Simulation summary

Ru(0001) slab with H adatoms in threefold fcc sites at full monolayer coverage, surface Ru atom (bonded to 3 H and 9 Ru, and to Si of the adsorbate; 0.2 Å above the adsorbate-free surface's top heavy atom) beside intact adsorbed SiH2, coverage 0.99 per nm² by r2SCAN+rVV10 (remark: a bond of the surface opens) → min. Ru-H bond distance 1.72 Å, longest Ru–H bond 1.85 Å, shortest Ru–Ru bond 2.69 Å, longest Ru-Ru bond distance 2.75 Å, bond length between surface Ru and adsorbate Si 2.52 Å